Relaxed structures from a DFT study of these cases:
- N on Si's site with added H near the interface of Si3N4 on Si(001)
- N on Si's site near the interface of Si3N4 on Si(001)

They can include metastable forms and reference structures, such as a clean host or a free molecule. Learned potentials proposed many of the starting structures, and made any amorphous part.

A periodic cell (H19N73Si162, charge +1, net moment 1 μB), relaxed in HSE06:
254
Lattice="11.5491 0 0 0 11.5491 0 0.5542 0.4135 28.1478" pbc="T T T"
H 7.205 2.589 0.022
Si 6.558 8.96 0.024
N 6.876 3.559 0.079
N 11.423 5.026 0.118
N 6.554 10.648 0.128
H 0.093 6.006 0.243
N 4.053 3.976 0.479
N 4.159 0.237 0.577
Si 9.709 0.474 0.791
Si 9.926 4.577 0.976
Si 9.714 8.494 0.959
Si 2.499 3.486 1.144
Si 5.644 3.838 1.245
Si 2.552 11.54 1.235
Si 2.825 7.749 1.349
Si 5.645 11.427 1.413
Si 5.216 7.863 1.559
Si 9.955 2.394 2.204
Si 2.135 5.691 2.355
Si 9.771 6.42 2.371
Si 9.63 10.23 2.479
Si 5.984 1.933 2.593
Si 5.884 5.863 2.563
Si 2.17 9.665 2.584
Si 2.275 1.831 2.701
Si 5.719 9.699 2.946
Si 8.036 2.19 3.733
Si 0.186 6.094 3.691
Si 0.201 2.206 3.756
Si 7.897 6.113 3.81
Si 0.1 9.922 3.759
Si 3.945 5.838 3.933
Si 7.834 9.877 3.963
Si 4.137 1.957 4.075
Si 3.837 9.77 4.23
Si 0.162 0.29 5.148
Si 7.925 4.118 5.115
Si 0.18 4.155 5.097
Si 0.17 7.965 5.13
Si 7.885 0.29 5.237
Si 4.049 3.966 5.304
Si 7.891 7.958 5.31
Si 3.912 7.778 5.396
Si 4.001 0.139 5.516
Si 2.062 4.101 6.545
Si 9.825 4.127 6.5
Si 9.835 0.271 6.578
Si 6.021 4.058 6.563
Si 5.932 7.87 6.621
Si 9.892 7.952 6.63
Si 6.01 0.203 6.704
Si 1.979 0.297 6.664
Si 1.935 7.947 6.695
Si 9.797 2.225 7.896
Si 2.044 2.231 7.967
Si 5.974 2.172 7.98
Si 2.053 5.977 7.97
Si 5.968 5.951 7.966
Si 9.816 5.992 7.952
Si 5.969 9.771 7.992
Si 1.839 9.94 8.031
Si 10.002 9.934 8.001
N 11.697 10.166 9.032
Si 11.68 2.139 9.295
Si 4.004 2.171 9.289
Si 7.907 2.168 9.312
Si 11.714 5.848 9.332
Si 4.009 5.965 9.29
Si 7.888 5.958 9.318
Si 3.924 9.796 9.32
Si 7.965 9.764 9.354
H 11.684 9.317 9.639
Si 11.699 11.599 10.366
Si 4.019 0.196 10.587
Si 7.877 0.197 10.597
Si 3.997 4.073 10.683
Si 7.88 4.07 10.718
Si 4 7.846 10.702
Si 7.887 7.821 10.742
Si 11.715 3.993 10.765
Si 11.741 7.469 10.989
Si 2.051 11.651 11.846
Si 5.943 0.213 11.922
Si 9.836 11.572 11.858
Si 5.914 4.077 12.044
Si 2.115 4.035 12.101
Si 9.792 4.03 12.097
Si 5.919 7.829 12.093
Si 9.757 7.707 12.173
Si 2.168 7.75 12.195
Si 9.847 1.976 13.201
Si 2.112 2.017 13.291
Si 5.885 2.11 13.306
Si 9.805 9.722 13.342
Si 2.059 9.818 13.317
Si 5.975 9.861 13.277
Si 9.787 5.843 13.642
Si 5.881 5.9 13.559
Si 2.16 5.851 13.651
Si 7.88 1.962 14.485
Si 11.728 1.985 14.577
Si 4.037 10.002 14.562
Si 7.866 9.716 14.67
Si 11.705 9.751 14.712
Si 4.006 2.138 14.754
Si 7.795 5.799 14.944
Si 11.763 5.89 15.007
Si 4.043 5.878 15.14
Si 7.855 11.694 15.918
Si 4.112 8.194 15.963
Si 11.643 11.699 16.015
Si 4.013 0.251 16.124
Si 7.876 3.678 16.058
Si 11.723 3.749 16.091
Si 7.778 7.841 16.143
Si 11.838 7.956 16.249
Si 3.997 3.752 16.558
H 9.619 9.786 17.108
Si 9.689 0.652 17.278
Si 9.803 3.118 17.281
Si 9.743 8.297 17.309
Si 2.357 8.666 17.395
Si 6.034 11.675 17.386
Si 1.99 11.768 17.398
Si 5.904 8.507 17.451
Si 6.18 3.163 17.639
Si 1.812 3.28 17.732
N 6.084 10.105 18.161
N 2.108 10.229 18.251
N 6.288 1.516 18.458
N 1.629 1.619 18.473
N 2.768 7.417 18.538
N 5.645 7.351 18.717
H 6.368 6.641 18.778
N 9.812 3.969 18.86
N 6.656 4.301 18.921
N 1.343 4.501 18.931
H 11.588 7.178 18.883
H 6.805 10.066 18.889
N 4.021 5.079 19.418
Si 4.174 6.814 19.399
N 11.14 9.872 19.432
Si 9.941 11.137 19.398
Si 1.358 7.319 19.535
Si 9.829 8.704 19.618
Si 8.233 4.047 19.662
Si 11.337 4.226 19.751
Si 1.252 10.135 19.79
Si 0.792 1.351 20.046
N 8.763 10.065 20.119
N 10.682 0.856 20.211
Si 6.424 1.677 20.22
Si 5.375 4.283 20.171
Si 2.478 4.878 20.255
H 10.064 1.631 20.42
N 1.641 8.715 20.542
N 7.83 2.614 20.612
N 5.11 2.691 20.691
N 0.515 2.91 20.654
N 1.75 6.316 20.809
N 1.605 11.522 20.8
H 4.009 10.235 20.889
N 9.305 7.756 20.988
N 8.403 5.04 21.069
H 6.132 8.65 21.071
N 4.159 7.156 21.171
N 10.955 5.051 21.256
N 6.003 0.563 21.513
Si 2.583 7.707 21.526
N 5.79 5.091 21.64
H 6.534 5.772 21.579
Si 8.362 9.214 21.601
Si 9.603 6.142 21.678
N 6.637 9.228 21.738
N 3.104 4.365 21.803
N 4.002 10.399 21.894
Si 11.257 3.478 22.039
Si 8.312 3.586 21.987
Si 4.892 1.792 22.156
Si 4.296 5.689 22.197
Si 2.663 11.473 22.228
Si 5.713 10.576 22.298
N 3.178 1.574 22.36
N 9.792 2.766 22.373
H 11.605 8.743 22.48
Si 2.513 3.106 22.832
H 11.027 11.58 22.81
N 11.316 7.957 23.047
N 2.418 8.078 23.111
N 0.83 3.051 23.215
N 8.982 9.544 23.228
N 9.29 6.417 23.411
N 8.01 3.811 23.697
N 5.447 2.033 23.815
Si 9.825 8.085 23.822
N 2.097 10.847 23.8
N 10.895 11.539 23.818
N 8.231 0.949 23.867
Si 9.118 2.416 23.901
N 4.233 5.939 23.903
Si 1.114 7.428 23.935
N 6.064 10.824 24.007
N 1.375 5.789 24.1
Si 9.236 11.085 24.181
H 4.432 7.935 24.252
Si 2.667 9.257 24.306
Si 6.595 0.883 24.444
N 3.089 3.525 24.373
H 0.617 5.274 24.536
Si 8.398 5.327 24.474
Si 2.843 5.199 24.743
N 4.298 8.838 24.696
Si 11.997 2.759 24.841
Si 0.806 11.554 24.771
N 7.05 6.298 24.89
Si 5.5 5.642 25.014
N 10.29 2.532 25.068
Si 4.474 2.794 25.068
N 1.404 8.447 25.318
Si 5.56 9.778 25.29
N 1.301 1.497 25.537
N 10.101 8.408 25.548
N 5.239 4.143 25.791
N 11.953 4.094 25.911
N 8.812 10.843 25.859
N 9.112 4.892 26.016
N 11.9 10.728 26.145
N 6.58 1.009 26.189
N 3.933 1.732 26.317
Si 10.311 3.735 26.253
N 6.985 8.846 26.287
Si 11.664 9.053 26.25
Si 6.773 7.078 26.44
Si 8.824 9.232 26.35
N 2.824 5.34 26.486
N 4.763 10.578 26.537
N 5.196 6.524 26.558
Si 2.317 1.728 26.941
Si 5.045 0.635 27.002
H 4.027 10.048 26.981
Si 8.003 11.944 27.032
Si 4.451 5.069 27.068
Si 1.429 4.581 27.163
H 10.256 3.266 27.64
Si 8.586 5.102 27.682
N 7.783 6.596 27.7
Si 11.999 11.09 27.819
N 9.028 1.338 27.905
N 2.081 3.196 27.946
N 11.599 9.27 28.021
N 2.035 11.901 28.003
H 8.381 7.331 28.066
H 2.993 8.347 28.07
N 8.84 9.009 28.06

A periodic cell (H19N73Si162), relaxed in HSE06:
254
Lattice="11.5491 0 0 0 11.5491 0 0.5542 0.4135 28.1478" pbc="T T T"
H 7.196 2.601 0.02
Si 6.558 8.965 0.033
N 6.87 3.572 0.072
N 11.419 5.032 0.111
N 6.55 10.652 0.127
H 0.106 6.004 0.26
N 4.052 3.987 0.478
N 4.159 0.239 0.578
Si 9.707 0.477 0.799
Si 9.926 4.583 0.981
Si 9.714 8.496 0.966
Si 2.498 3.497 1.15
Si 5.644 3.852 1.248
Si 2.55 11.548 1.242
Si 2.824 7.761 1.358
Si 5.645 11.435 1.418
Si 5.215 7.869 1.566
Si 9.955 2.401 2.21
Si 2.135 5.702 2.365
Si 9.77 6.424 2.377
Si 9.631 10.233 2.485
Si 5.984 1.95 2.587
Si 5.884 5.875 2.577
Si 2.17 9.676 2.595
Si 2.275 1.842 2.705
Si 5.721 9.705 2.951
Si 8.03 2.208 3.732
Si 0.186 6.105 3.701
Si 0.2 2.214 3.762
Si 7.898 6.132 3.827
Si 0.1 9.934 3.773
Si 3.943 5.86 3.948
Si 7.833 9.888 3.971
Si 4.144 1.978 4.071
Si 3.841 9.783 4.238
Si 7.928 4.131 5.124
Si 0.18 4.164 5.105
Si 0.169 7.972 5.144
Si 0.161 0.305 5.162
Si 7.881 0.311 5.232
Si 4.047 3.981 5.312
Si 7.905 7.976 5.334
Si 3.899 7.799 5.421
Si 4.013 0.164 5.507
Si 9.827 4.141 6.514
Si 9.815 0.272 6.572
Si 2.06 4.114 6.558
Si 6.02 4.065 6.571
Si 5.933 7.882 6.629
Si 6.012 0.205 6.708
Si 2.003 0.302 6.653
Si 1.921 7.982 6.727
Si 9.907 7.99 6.665
Si 9.805 2.228 7.896
Si 2.034 2.233 7.967
Si 5.974 2.173 7.986
Si 2.038 5.994 7.982
Si 5.969 5.96 7.974
Si 9.832 6.009 7.965
Si 5.967 9.774 8.012
Si 10.103 9.986 8.037
Si 1.734 9.992 8.057
N 11.688 10.374 8.867
Si 11.677 2.142 9.316
Si 3.996 2.165 9.288
Si 7.912 2.163 9.311
Si 4.003 5.97 9.294
Si 7.894 5.963 9.322
Si 3.88 9.793 9.307
Si 8.002 9.763 9.341
Si 11.716 5.856 9.371
H 0.206 8.84 10.256
Si 11.691 11.544 10.257
Si 4.011 0.184 10.586
Si 7.88 0.187 10.596
Si 3.994 4.069 10.681
Si 7.883 4.067 10.716
Si 3.988 7.848 10.71
Si 7.901 7.825 10.75
Si 11.715 3.99 10.76
Si 11.745 7.549 10.971
Si 9.863 11.543 11.821
Si 2.017 11.617 11.806
Si 5.941 0.205 11.913
Si 5.914 4.069 12.04
Si 2.113 4.012 12.103
Si 9.795 4.009 12.099
Si 5.92 7.826 12.084
Si 2.169 7.702 12.224
Si 9.763 7.663 12.195
Si 9.851 1.941 13.182
Si 2.103 1.98 13.268
Si 5.885 2.099 13.3
Si 9.804 9.701 13.327
Si 2.059 9.795 13.302
Si 5.974 9.854 13.273
Si 5.883 5.893 13.555
Si 2.168 5.819 13.666
Si 9.779 5.815 13.654
Si 7.885 1.945 14.474
Si 11.727 1.969 14.568
Si 4.032 9.992 14.554
Si 3.998 2.12 14.74
Si 7.869 9.707 14.662
Si 11.704 9.738 14.701
Si 7.791 5.782 14.948
Si 11.763 5.87 15.011
Si 4.048 5.861 15.142
Si 7.852 11.682 15.915
Si 4.11 8.184 15.958
Si 11.644 11.684 16.009
Si 4.012 0.24 16.121
Si 7.873 3.659 16.055
Si 11.721 3.731 16.089
Si 7.776 7.832 16.138
Si 11.837 7.945 16.243
Si 3.996 3.734 16.549
H 9.618 9.776 17.115
Si 9.689 0.64 17.272
Si 9.802 3.104 17.278
Si 9.742 8.286 17.304
Si 5.903 8.498 17.446
Si 2.354 8.656 17.39
Si 6.032 11.665 17.383
Si 1.989 11.758 17.394
Si 6.178 3.15 17.633
Si 1.812 3.269 17.728
N 6.081 10.095 18.162
N 2.109 10.22 18.253
N 6.286 1.505 18.461
N 1.628 1.609 18.475
N 2.767 7.412 18.541
N 5.647 7.345 18.719
H 6.364 6.628 18.77
N 9.811 3.959 18.86
N 6.655 4.291 18.918
N 1.343 4.492 18.932
H 11.587 7.172 18.887
H 6.811 10.056 18.88
N 4.021 5.075 19.419
Si 4.174 6.81 19.398
N 11.14 9.866 19.436
Si 9.941 11.131 19.392
Si 1.358 7.315 19.535
Si 9.829 8.697 19.613
Si 8.232 4.04 19.658
Si 11.336 4.218 19.748
Si 1.253 10.128 19.788
Si 0.791 1.343 20.043
N 8.762 10.059 20.116
N 10.681 0.847 20.214
Si 6.422 1.672 20.218
Si 5.376 4.277 20.167
Si 2.477 4.873 20.253
H 10.063 1.625 20.413
N 1.64 8.71 20.545
N 7.828 2.609 20.614
N 5.109 2.687 20.692
N 0.512 2.902 20.654
N 1.749 6.311 20.81
N 1.605 11.516 20.802
H 4.009 10.229 20.891
N 9.306 7.752 20.988
N 8.402 5.036 21.066
H 6.137 8.658 21.06
N 4.157 7.152 21.172
N 10.954 5.046 21.254
N 6.002 0.56 21.515
Si 2.581 7.701 21.528
N 5.79 5.086 21.638
H 6.533 5.768 21.575
Si 8.364 9.212 21.599
Si 9.602 6.138 21.676
N 6.638 9.227 21.739
N 3.103 4.361 21.802
N 4.002 10.397 21.896
Si 11.256 3.474 22.037
Si 8.311 3.583 21.985
Si 4.892 1.79 22.157
Si 4.296 5.684 22.194
Si 2.662 11.47 22.227
Si 5.713 10.574 22.3
N 3.177 1.571 22.361
N 9.791 2.764 22.374
H 11.605 8.74 22.478
Si 2.512 3.103 22.832
H 11.028 11.579 22.811
N 11.316 7.957 23.049
N 2.418 8.077 23.112
N 0.829 3.049 23.215
N 8.983 9.544 23.226
N 9.29 6.416 23.41
N 8.01 3.811 23.697
N 5.446 2.033 23.816
Si 9.825 8.085 23.823
N 2.096 10.846 23.801
N 10.895 11.538 23.819
N 8.23 0.949 23.866
Si 9.118 2.416 23.901
N 4.233 5.937 23.9
Si 1.114 7.429 23.938
N 6.064 10.823 24.008
N 1.375 5.789 24.099
H 4.433 7.936 24.249
Si 9.235 11.084 24.183
Si 2.667 9.256 24.308
Si 6.594 0.883 24.446
N 3.088 3.524 24.372
H 0.619 5.274 24.539
Si 8.398 5.327 24.474
Si 2.844 5.199 24.742
N 4.299 8.838 24.695
Si 11.997 2.759 24.842
Si 0.807 11.555 24.774
N 7.05 6.298 24.887
Si 5.5 5.642 25.013
N 10.29 2.533 25.067
Si 4.473 2.794 25.07
N 1.403 8.447 25.319
Si 5.561 9.778 25.293
N 1.302 1.499 25.537
N 10.1 8.411 25.548
N 5.237 4.144 25.79
N 11.953 4.095 25.911
N 8.81 10.844 25.858
N 9.114 4.893 26.013
N 11.901 10.73 26.147
N 6.579 1.011 26.188
N 3.934 1.732 26.317
Si 10.31 3.735 26.255
N 6.984 8.848 26.284
Si 11.663 9.055 26.255
Si 6.773 7.082 26.438
Si 8.822 9.234 26.353
N 2.823 5.344 26.483
N 4.759 10.581 26.534
N 5.196 6.527 26.553
Si 2.317 1.731 26.945
Si 8.002 0.398 27.034
Si 5.045 0.636 27.006
H 4.035 10.046 26.991
Si 4.449 5.074 27.068
Si 1.428 4.585 27.164
H 10.255 3.265 27.639
Si 8.589 5.108 27.682
N 7.788 6.603 27.691
Si 11.998 11.094 27.825
N 9.031 1.339 27.902
N 2.084 3.201 27.944
N 11.597 9.272 28.022
N 2.035 11.905 28.005
H 8.378 7.338 28.068
H 2.995 8.358 28.077
N 8.839 9.015 28.062

A periodic cell (H19N73Si162, charge +2), relaxed in HSE06:
254
Lattice="11.5491 0 0 0 11.5491 0 0.5542 0.4135 28.1478" pbc="T T T"
H 7.207 2.587 0.021
Si 6.557 8.961 0.019
N 6.878 3.557 0.081
N 11.427 5.026 0.12
N 6.556 10.648 0.131
H 0.086 6.011 0.229
N 4.053 3.975 0.479
N 4.159 0.238 0.578
Si 9.711 0.476 0.784
Si 9.927 4.578 0.971
Si 9.713 8.496 0.956
Si 2.499 3.482 1.14
Si 5.643 3.836 1.242
Si 2.552 11.539 1.231
Si 2.823 7.748 1.343
Si 5.645 11.426 1.41
Si 5.214 7.865 1.556
Si 9.956 2.395 2.199
Si 2.133 5.689 2.346
Si 9.77 6.422 2.365
Si 9.628 10.234 2.476
Si 5.984 1.931 2.59
Si 5.882 5.864 2.555
Si 2.168 9.664 2.58
Si 2.274 1.829 2.7
Si 5.715 9.7 2.946
Si 8.038 2.189 3.727
Si 0.185 6.094 3.681
Si 0.2 2.205 3.751
Si 7.895 6.114 3.801
Si 0.097 9.923 3.754
Si 3.943 5.838 3.923
Si 7.832 9.881 3.958
Si 4.136 1.954 4.071
Si 3.832 9.773 4.228
Si 0.16 0.29 5.145
Si 7.921 4.119 5.104
Si 0.179 4.157 5.087
Si 0.168 7.964 5.12
Si 7.884 0.293 5.236
Si 4.052 3.966 5.293
Si 7.885 7.959 5.299
Si 3.912 7.776 5.387
Si 3.998 0.14 5.518
Si 2.063 4.096 6.529
Si 9.822 4.125 6.486
Si 9.837 0.274 6.579
Si 6.02 4.054 6.554
Si 5.93 7.87 6.614
Si 9.889 7.957 6.616
Si 6.009 0.203 6.702
Si 1.973 0.297 6.665
Si 1.932 7.948 6.683
Si 9.792 2.234 7.894
Si 2.082 5.975 7.95
Si 9.783 5.994 7.93
Si 2.051 2.237 7.964
Si 5.974 2.172 7.977
Si 5.967 5.947 7.952
Si 5.968 9.769 7.985
Si 1.844 9.939 8.031
Si 9.992 9.934 7.998
N 11.699 10.164 9.055
Si 4.006 2.168 9.288
Si 7.905 2.167 9.31
Si 11.682 2.178 9.283
Si 7.876 5.949 9.315
Si 11.71 5.881 9.27
Si 4.017 5.956 9.289
Si 3.926 9.797 9.316
Si 7.958 9.765 9.353
H 11.675 9.331 9.654
Si 11.7 11.627 10.379
Si 4.022 0.194 10.586
Si 7.872 0.198 10.595
Si 4.002 4.068 10.682
Si 7.873 4.066 10.717
Si 4.006 7.84 10.688
Si 7.87 7.815 10.727
Si 11.717 4.029 10.809
Si 11.736 7.231 11.123
Si 2.056 11.652 11.846
Si 5.942 0.215 11.922
Si 9.83 11.575 11.856
Si 5.913 4.074 12.049
Si 2.131 4.03 12.116
Si 9.777 4.028 12.107
Si 5.914 7.829 12.097
Si 2.191 7.741 12.209
Si 9.729 7.707 12.179
Si 9.847 1.969 13.208
Si 2.115 2.007 13.3
Si 5.884 2.108 13.309
Si 9.817 9.729 13.349
Si 2.045 9.821 13.322
Si 5.974 9.862 13.273
Si 5.879 5.9 13.559
Si 2.162 5.827 13.679
Si 9.794 5.822 13.664
Si 7.878 1.964 14.488
Si 11.729 1.984 14.58
Si 4.037 9.998 14.558
Si 7.865 9.713 14.666
Si 11.705 9.747 14.727
Si 4.009 2.139 14.76
Si 7.785 5.809 14.952
Si 11.766 5.887 15.03
Si 4.056 5.883 15.158
Si 7.86 11.693 15.917
Si 4.112 8.2 15.969
Si 11.642 11.702 16.022
Si 4.012 0.248 16.124
Si 7.882 3.68 16.057
Si 11.725 3.741 16.099
Si 7.78 7.848 16.148
Si 11.839 7.956 16.264
Si 3.996 3.75 16.566
H 9.622 9.786 17.098
Si 9.688 0.651 17.284
Si 9.803 3.117 17.287
Si 9.743 8.3 17.317
Si 2.36 8.668 17.403
Si 6.037 11.674 17.386
Si 1.992 11.768 17.404
Si 5.905 8.51 17.457
Si 6.186 3.164 17.643
Si 1.814 3.278 17.741
N 6.086 10.107 18.162
N 2.107 10.229 18.252
N 6.291 1.518 18.452
N 1.631 1.618 18.474
N 2.768 7.414 18.535
N 5.643 7.348 18.712
H 6.374 6.648 18.79
N 9.813 3.97 18.858
N 6.658 4.3 18.919
N 1.343 4.501 18.93
H 11.59 7.175 18.881
H 6.798 10.069 18.9
N 4.021 5.075 19.413
Si 4.174 6.81 19.401
N 11.14 9.872 19.43
Si 9.94 11.136 19.407
Si 1.358 7.317 19.537
Si 9.829 8.706 19.627
Si 8.234 4.048 19.665
Si 11.337 4.227 19.755
Si 1.251 10.134 19.795
Si 0.794 1.351 20.052
N 8.762 10.066 20.123
N 10.683 0.86 20.208
Si 6.427 1.676 20.223
Si 5.374 4.28 20.173
Si 2.479 4.875 20.258
H 10.065 1.631 20.433
N 1.643 8.713 20.539
N 7.832 2.613 20.611
N 5.11 2.687 20.687
N 0.518 2.911 20.655
N 1.752 6.314 20.809
N 1.605 11.521 20.802
H 4.011 10.24 20.887
N 9.303 7.755 20.988
N 8.404 5.04 21.07
H 6.124 8.635 21.09
N 4.16 7.154 21.169
N 10.956 5.051 21.256
N 6.004 0.561 21.511
Si 2.584 7.707 21.528
N 5.791 5.09 21.638
H 6.538 5.768 21.579
Si 8.359 9.212 21.607
Si 9.604 6.142 21.681
N 6.635 9.226 21.74
N 3.108 4.363 21.802
N 4.002 10.399 21.894
Si 11.258 3.478 22.041
Si 8.314 3.585 21.988
Si 4.892 1.79 22.156
Si 4.298 5.687 22.199
Si 2.665 11.472 22.232
Si 5.712 10.574 22.3
N 3.178 1.573 22.358
N 9.793 2.764 22.372
H 11.605 8.752 22.492
Si 2.514 3.105 22.834
H 11.027 11.58 22.81
N 11.315 7.955 23.046
N 2.418 8.078 23.111
N 0.832 3.05 23.216
N 8.982 9.543 23.23
N 9.291 6.416 23.412
N 8.012 3.811 23.697
N 5.447 2.032 23.814
Si 9.826 8.083 23.825
N 2.097 10.846 23.801
N 10.895 11.538 23.818
N 8.231 0.948 23.867
Si 9.119 2.414 23.901
N 4.234 5.939 23.903
Si 1.114 7.426 23.935
N 6.063 10.823 24.008
N 1.376 5.787 24.098
Si 9.236 11.085 24.183
H 4.432 7.933 24.255
Si 2.667 9.256 24.308
Si 6.595 0.882 24.444
N 3.09 3.524 24.374
H 0.618 5.273 24.533
Si 8.398 5.327 24.475
Si 2.844 5.199 24.743
N 4.298 8.837 24.698
Si 11.997 2.758 24.841
Si 0.807 11.553 24.771
N 7.051 6.298 24.891
Si 5.501 5.642 25.015
N 10.29 2.532 25.069
Si 4.476 2.794 25.068
N 1.405 8.444 25.318
Si 5.559 9.778 25.291
N 1.301 1.496 25.537
N 10.101 8.407 25.55
N 5.241 4.142 25.792
N 11.954 4.095 25.911
N 8.813 10.844 25.86
N 9.112 4.892 26.017
N 11.9 10.726 26.144
N 6.58 1.009 26.189
Si 11.664 9.051 26.25
N 3.934 1.732 26.317
Si 10.311 3.736 26.253
N 6.986 8.846 26.289
Si 8.825 9.232 26.35
Si 6.773 7.077 26.44
N 2.825 5.339 26.486
N 4.766 10.576 26.542
N 5.197 6.524 26.559
Si 2.317 1.728 26.939
Si 8.003 0.396 27.031
Si 5.045 0.635 27.001
H 4.022 10.05 26.977
Si 4.451 5.069 27.066
Si 1.429 4.581 27.162
H 10.258 3.269 27.641
Si 8.585 5.102 27.68
N 7.781 6.596 27.704
Si 12 11.088 27.817
N 9.026 1.341 27.906
N 2.079 3.195 27.947
N 11.6 9.27 28.023
N 2.034 11.901 28.004
H 8.383 7.33 28.065
H 2.989 8.348 28.066
N 8.84 9.009 28.061
